Calculated properties

Calculations on K<sub>2</sub>Ir<sub>2</sub>TeSe<sub>3</sub> [#8] with optB88-vdW (remark: doubtful: it includes the strain energy of another functional's geometry) yield a mixing enthalpy with respect to R-3m KIrTe<sub>2</sub> and R-3m KIrSe<sub>2</sub> of 15.67 meV/atom.